| formula | space group | system | functional | remark | result |
|---|---|---|---|---|---|
| Nb₂Te | C2/m | (001) surface plane, 9.5 Å thick film | DFT (r2SCAN) | - | average nearest-neighbor distance 2.771 Å; slab thickness between the outermost nuclei 7.139 Å; smallest interatomic separation 2.687 Å |
| AgBaMg₂Si | I4mm | neutral silver vacancy defect (VAg), 25-atom supercell, referenced to the pure elements | DFT (PBEsol) | - | formation enthalpy 1.0 eV |
| Ir₂Ni | Pnma | (001) surface plane, 3.9 Å thick film | hybrid DFT (HSE06) | - | net magnetization 0.6 μB per atom |
| S₄VW | P3̄m1 | - | PBEsol+DMFT | - | maximum long-time d-shell magnetic moment in the paramagnetic phase 0.524 μB; maximum short-time (τ = 0) d-shell moment 1.825 μB |
| GeSc | Pnma | lead-for-germanium substitution (PbGe), Pb doping level: 6.25% | hybrid DFT (HSE06) | - | DOS within ~0.4 eV of EF 0.370 states/eV per atom |
| HfMg₃Sc₄ | P4/mmm | (110) surface plane, 4.5 Å thick film | hybrid DFT (HSE06) | - | DOS within ~0.2 eV of EF 0.831 states/eV per atom |
| Pd2Pt2SiGe | Imma | - | SOGGA | - | formation energy from the elements -0.6 eV/atom |
| InPd₂SiSr | P4/nmm | neutral palladium antisite on the indium site (PdIn), 30-atom supercell, referenced to the pure elements | PET-OMat-S (machine-learned potential) | - | formation enthalpy 0.0 eV |
| K₂PRb | Fm3̄m | (110) surface plane, 8.4 Å thick film | HISS | - | E_vac − E_CBM 2.1 eV |
| CaO₆Ru₂Sr | Amm2 | hydrogen-for-oxygen substitution (HO) (site 2 of 4), 1 out of 18 | DFT (r2SCAN) | - | substitution energy 3.0 eV |
| As₃Fe₂Ti₄ | Amm2 | (010) surface plane, 5.5 Å thick film | DFT (r2SCAN) | doubtful | net magnetization 0.4 μB per atom |
| Mo3Ru | Pm-3n | Ag substituting for Ru, 1 in 8 | DFT (r2SCAN) | - | substitution energy 1.6 eV |
| C₂Hf₂NZr | P3̄m1 | - | PET-MAD-S 1.6 (machine-learned potential) | - | formation energy from the elements -1.4 eV/atom |
| Pb₄Se₅Sr | Immm | (010) surface plane, 12.2 Å thick film | SCAN+rVV10 | doubtful: it includes the strain energy of another functional's geometry | surface energy σ 0.3 J/m2 |
| β-FeLiO₄P | - | neutral oxygen vacancy defect (VO) (3-fold site), 28-atom supercell, referenced to the pure elements | vdW-DF-C09 | doubtful: it includes the strain energy of another functional's geometry | formation enthalpy 4.5 eV |
| A15 AlMo₃ | Pm3̄n | - | r²SCAN-L | - | DOS within ~0.4 eV of EF 0.455 states/eV per atom |